Calculated properties

crystal; symmetry; system; functional; remark; result
hydroxylated m-HfO₂(1̄11) with 2.3 terminal OH, 2.3 bridging OH and 2.3 H₂O per nm²; -; "Si atom (in Cl4Si2; bonded to 3 Cl and Si) of reacted Si2Cl6 (split into Cl4Si2 (on O) and 2 × Cl (on Hf)), coverage 0.76 × 10¹⁴ cm⁻²"; HSE06 ΔSCF on r2SCAN+rVV10 geometries; "not checked against measurements; other products may be lower"; core-level Si 2p3/2 binding-energy shift (relative to Si bonded to 3 Cl and Si in gaseous Si2Cl6) -1.76 eV
In-Ga-Zn oxide (amorphous, 5:1:3 metal atomic ratio); -; "In atom (bonded to 6 O; 3.94 Å from the defect) at an O vacancy (charge 0; the missing O was bonded to 2 In and 2 Zn; nearest metals Zn at 1.5 Å, In at 1.9 Å, In at 2.0 Å, Zn at 2.9 Å and Zn at 3.5 Å)"; HSE06 on r2SCAN geometries; "such values missed their lab check, which had only other elements; a learned potential made the glass; the structure isn't a minimum in HSE06"; quadrupole coupling C_Q of ¹¹⁵In -157 MHz
cubic Ir (2 1 0); Fm3̄m; non-reconstructed, misoriented from the (110) plane; RPBE on rescaled PBEsol geometries; not checked against measurements; surface energy 2.79 J/m2
the reaction Al(N(CH3)2)(CH3O)* → Al(N(CH3)2)* + CH3O* on Al-terminated D023-ZrAl3(110); -; -; rev-vdW-DF2; this method missed its lab check; activation barrier from the adsorbed reactant 0.79 eV
Mg_Ga defect near the interface between amorphous SiO₂ and the amorphous InGaZnO₄ beneath it; -; at a depth of 2.7 Å in amorphous InGaZnO₄ from interface 1; HSE06; "one site in one model; involves a charge at which the stack's own anions bond to each other; this method missed its lab check"; transition level above valence band of amorphous InGaZnO4 (+1/-1) 1.19 eV
cubic CoSi₂; Fm3̄m; beryllium interstitial; PBEsol on r2SCAN geometries; not checked against measurements; solution energy (against bulk Be) 0.54 eV
SiO₂ film on the Si(110) substrate; -; "Si atom (bonded to 2 O at 1.60 to 1.61 Å, 1 Cl at 2.03 Å and 1 Si at 2.32 Å; bonded to the added Cl; 1.3 Å into the amorphous SiO2 from the interface) at a Si dangling bond (backed by two O and one Si) with added Cl (charge 0; 1.8 Å into the amorphous SiO2 from the interface) in a stack"; r2SCAN ΔSCF on HSE06 geometries; "atoms' shifts narrowly missed their lab check; one small model of the interface; the frozen core made Si's shifts 12% too large in test molecules; includes this model's interface dipole"; core-level Si 2p binding-energy shift (relative to the mean line inside the Si without the defect) 2.60 eV
low-cristobalite SiO₂(101) (single-silanol coverage: 4.9 nm⁻²); -; band of the antisymmetric deformation of CH3 bonded to C (8 modes per cell) at the reacting site after the step O-SiMe3* + [AlMe2(OiPr)]2 → O-Al2Me3(OiPr)2* + SiMe4 (earlier: SiMe3(NMe2) binds at O-H and loses NMe2 as HNMe2), cell area 1.6 nm²; PBEsol; "such values missed their lab check in r2SCAN+rVV10; the product may have lower forms"; harmonic wavenumber (intensity-weighted mean) 1423 cm-1
luzonite Ga3AlAs4; P-43m; Mo on Al's site, an ordered alloy, with the pure elements as reservoirs; r2SCAN with HSE06 band edges; not checked against measurements; "formation energy with Fermi level in mid gap 2.94 eV; most stable charge with Fermi level in mid gap 1 e"
clean (111) surface of rhodium; -; "N atom (in C2H6N; bonded to 2 C, and to 2 Rh of the surface) of the adsorbed product of the step SiMe3* → SiMe2* + Me* (earlier: SiMe3(NMe2) dissociates at its bond to NMe2), coverage 1.01 × 10¹⁴ cm⁻²"; PBEsol ΔSCF on r2SCAN+rVV10 geometries; "not checked against measurements; the product may have lower forms"; core-level N 1s binding-energy shift (relative to N bonded to 2 C and Si in gaseous SiMe3(NMe2), after adding the adsorbate-free surface's work function) 0.04 eV
monoclinic ZrO₂; P2₁/c; complex formed by a vacant oxygen site and a chlorine-for-oxygen substitution, charge 0, spin 1/2, on the O site with 3 Zr at a mean 2.09 Å and the O site with 3 Zr at a mean 2.09 Å, about C1 symmetry, nucleus: Zr with 6 O at 2.03 to 2.32 Å, 4.01 Å from the atom with the most spin; DD-PBE0 on HSE06 geometries; "hardly checked against measurements for such a metal; the orbital term is left out, and may be large; the isotropic part lacks core polarization"; axial ⁹¹Zr hyperfine coupling b (A∥ = a + 2b) 1.66 MHz
cubic HfC; Fm3̄m; Au impurity, Δμ_i ≤ 0 and vacancy E_f ≥ 0 as the only bounds on the rich limits, no limits from other compounds; r2SCAN; "this method missed its lab check; this route is in doubt"; "equilibrium activation energy of diffusion by Hf vacancies, from its most stable site (Hf-rich) 13.59 eV; equilibrium activation energy of diffusion by Hf vacancies, from its most stable site (C-rich) 9.26 eV"
a-ZnSnO₃; -; reaction Zn-O + H2 → Zn-H + H-O of one molecule with one Zn-O bond, one typical site with d(Zn–O) = 1.99 Å, CN(attacked Zn) = 4 O, CN(leaving O) = 4 Zn, ∠Zn–O–Zn = 90°, 109° and 113° to this bond; PBE0-D3(BJ) on r2SCAN+rVV10 geometries; "a learned potential made the glass; reducing the cations instead may be far more favourable"; calculated gap of the cell at Γ (in the product) 3.09 eV
In-Ga-Zn oxide (amorphous, 3:1:2 metal atomic ratio); -; "O atom (bonded to 2 In and 1 Ga; 2.70 Å from the defect) at an O vacancy holding two H (charge +2; as one H on metal and a hydroxyl; the missing O was bonded to 1 In and 2 Zn; nearest metals Zn at 1.9 Å, Zn at 2.0 Å, In at 2.1 Å, In at 3.3 Å and Ga at 3.4 Å)"; HSE06 on r2SCAN geometries; "such values missed their lab check; a learned potential made the glass"; quadrupole coupling C_Q of ¹⁷O 5.81 MHz
slab model of the orthorhombic Pca21 Hf₀.₅Zr₀.₅O₂ (011) surface (free-standing, 8 cation layers); -; alternating hafnium and zirconium planes, polar along c, strained -1.5% in both in-plane directions, both faces bare; r2SCAN+rVV10; "not checked against measurements; includes the effect of the field from its faces' net charge; it may have no barrier to the lower form; only metastable"; "excess stress per face along the cell's 5.17 Å edge (positive if tensile) -1.71 N/m; excess stress per face perpendicular to the cell's 5.17 Å edge (positive if tensile) 1.75 N/m; magnitude of the shear excess stress per face along the cell's 5.17 Å edge 2.35 N/m"
4H-SiC; P63mc; Be on Si's site next to Ti on Si's site, 4H polytype, charge 0, spin 1, on the hexagonal site of Si and the quasi-cubic site of Si, about Cs symmetry, nucleus: C with 1 Be at 1.79 Å, 2 Si at 1.85 Å and 1 Ti at 2.01 Å, 3.03 Å from the atom with the most spin; HSE06; -; "principal ¹³C hyperfine value (smallest in size) 6.04 MHz; principal ¹³C hyperfine value (middle in size) 8.38 MHz; principal ¹³C hyperfine value (largest in size) 47.6 MHz; core-polarization part of the isotropic ¹³C hyperfine coupling -16.9 MHz"
interstitial hydrogen in amorphous indium tin zinc oxide (In:Sn:Zn = 3:1:2); -; local coordination 2 In, mean of 4 sites; HSE06; "a learned potential made the glass; probably too shallow; leaves out levels buried in the valence band"; filled Kohn-Sham level of H relative to the conduction band minimum (charge -1) -1.77 eV
surface reaction MoF₆_ads → MoF₅_ads + F_ads on tetragonal MoSi₂(110) terminated by both Mo and Si atoms; -; -; optB88-vdW//rev-vdW-DF2; "the same calculation in rev-vdW-DF2 missed its lab check; DFT didn't follow the whole path"; "activation barrier from the adsorbed reactant 0.21 eV; energy of the transition state relative to the gas-phase reactant -1.99 eV"
isolated TiO₂(101) slab of 6 cation layers cleaved from bulk anatase (I41/amd); -; (2×1) surface supercell, unpassivated, 1 Ba_Ti + 1 V_O per 39 Å², dopants in the central layers; r2SCAN+rVV10; not checked against measurements; "mean effective coordination number of Ba 8.5; mean bond length of Ba 2.773 Å; mean Bader charge of Ba 1.63 e; shortest distance from Ba to O vacancy 0.49 Å; mean change in the bond vectors far from the dopants 0.02 Å"
V_Ga near the HfO₂/(0001)-oriented GaN interface; -; 3.5 Å deep in GaN from interface 1, the Ga-polar (0001) face of GaN in contact with HfO₂, 4-fold N coordinated; HSE06; "one site in one model; a metastable level; the defect moves or rebonds away from this site; includes a wider rearrangement of the stack; this method missed its lab check"; "transition level above valence band of GaN (+2/+1) 2.36 eV; transition level below conduction band of GaN (+2/+1) 0.85 eV; transition level above valence band of amorphous HfO2 (+2/+1) 3.45 eV; transition level below conduction band of amorphous HfO2 (+2/+1) 2.11 eV; transition level above valence band of GaN (+2/-1) 1.72 eV"
bare CuO(111); -; reaction Cu* + BF3(g) → [1 B in Cu's place, with 1 F adsorbed]* + CuF2(g) at a top Cu atom (originally bonded to 3 O), 1.39 nm² cell; r2SCAN+rVV10; "not checked against measurements; r2SCAN+rVV10 distorts this crystal's cell"; reaction energy of the conversion 2.74 eV
hexagonal ZrB₂; P6/mmm; gold-for-zirconium substitution; RPBE on r2SCAN geometries; "not checked against measurements; may not be converged with the cell's size"; solution energy (against bulk Au and bulk Zr) 6.37 eV
hydroxylated bixbyite Y2O3(111), with 3.1 bridging OH per nm²; -; reaction O-H* + Ti(NMe2)4 → O-Ti(NMe2)3* + HNMe2 (first ligand exchange), 1.94 nm² cell; transition-state theory on HSE06-D3(BJ)//r2SCAN+rVV10; "r2SCAN+rVV10 missed its lab check on barriers; a higher saddle may lie on the way; other bonds change too"; "log10 of the rate constant of crossing the barrier in s⁻¹ (from the adsorbed state, 100 °C) -2.0; log10 of the rate constant of crossing the barrier in s⁻¹ (from the adsorbed state, 200 °C) 1.3; log10 of the rate constant of crossing the barrier in s⁻¹ (from the adsorbed state, 300 °C) 3.3; log10 of the rate constant of crossing the barrier in s⁻¹ (from the adsorbed state, 400 °C) 4.8"
gas-phase dissociative electron attachment e⁻ + Ta(NtBu)Cl → TaCl + NtBu⁻; -; -; CCSD(T)//ωB97X-D3(BJ); "not checked against measurements; includes a large, rough spin-orbit shift; a ground state's spin is unsure"; thermochemical threshold energy at 0 K 5.73 eV
In_Ti defect 5.1 Å beneath the Si/Ti-terminated (210) surface of TiSi; -; setting with a > c > b; BEEF-vdW on rescaled rev-vdW-DF2 geometries; the same calculation in rev-vdW-DF2 missed its lab check on pure metals; substitution energy (In taken from gaseous InH3 minus 3/2 H2, Ti returned to solid Ti) 2.14 eV
a-InGaO (In:Ga = 2:1); -; In atom (bonded to 6 O at 2.06 to 2.30 Å), defect-free, melt-quenched sample 3; r2SCAN; "such values missed their lab check, which had only other elements; a learned potential made the glass"; "quadrupole coupling C_Q of ¹¹⁵In -94 MHz; field-gradient asymmetry η 0.51"
tetragonal Mo₅Si₃; I4/mcm; W₅Si₃-type phase, stretched in the [001] direction under uniaxial stress conditions; PBEsol; "not checked against measurements; in r2SCAN an instability sets in before the peak"; engineering tensile strain at the peak stress 37.5 %
polar orthorhombic (Pca21) Hf0.5Zr0.5O2 with Ba on 3.12% of the cation sites and Ta on 6.25% of the cation sites; -; stress-free, one quasi-random Zr15Hf14Ta2BaO64 cell, uniform polarization reversal with oxygen crossing the cation planes, through Pbcm; r2SCAN+rVV10; "this method missed its lab check; real films switch at far lower fields"; "intrinsic coercive field from the path's steepest slope (forward) 15.5 MV/cm; intrinsic coercive field from the path's steepest slope (backward) 16.0 MV/cm"
stibnite Sb₂S₃; -; gallium-for-antimony substitution, at the 4c position, 5 × S at ⟨d⟩ = 2.70 Å, Δμ = 0 for every species exchanged, relative to its elemental phase; HSE06; not checked against measurements; "formation energy with Fermi level in mid gap -0.60 eV; most stable charge with Fermi level in mid gap 0.00 e; formation energy with Fermi level at valence band top (charge 0) -0.60 eV"
orthorhombic (Pca2_1) Hf₀.₅Zr₀.₅O₂(001) ferroelectric capacitor with Ti-terminated TiN(111) electrodes at zero bias; -; 8 cation planes thick, ordered alloy, rock-salt TiN strained to fit the film, abrupt single-domain model, polarization counted from cubic fluorite, with 1 O removed for each outermost cation at its top interface, polarized away from the top interface; PBEsol on r2SCAN+rVV10 geometries; "the same calculation in HSE06 missed its lab check; the film became distorted at an interface"; electron barrier (interface that the polarization points toward) 0.35 eV
In-Ga-Zn oxide (amorphous, 1:1:2 metal atomic ratio); -; "O atom (bonded to 1 In, 1 Ga and 2 Zn; 3.94 Å from the defect) at an O vacancy holding one H (charge +1; as H on metal; the missing O was bonded to 1 In and 2 Zn; nearest metals Zn at 1.9 Å, Zn at 1.9 Å, In at 2.8 Å, Ga at 3.2 Å and Ga at 3.4 Å)"; r2SCAN; "not checked against measurements; a learned potential made the glass; without the cell's charged background, about 0.2 eV higher per unit of positive charge; with the core hole its sign may differ"; "initial-state O 1s binding-energy shift (relative to its element's mean in the defect-free film) 0.14 eV; initial-state O 1s binding-energy shift (relative to the same atom without the defect) -0.10 eV"
beta-Si₃N₄; -; complex formed by a silicon antisite on the nitrogen site and a germanium-for-silicon substitution, net charge +2, electron spin 1/2, host N site with 3 bonds to Si averaging 1.74 Å, symmetry close to Cs; DD-PBE0 on HSE06 geometries; -; "net spin on all the Ge atoms 0.29 electrons; net spin on all the N atoms 0.34 electrons; net spin on all the Si atoms 0.37 electrons"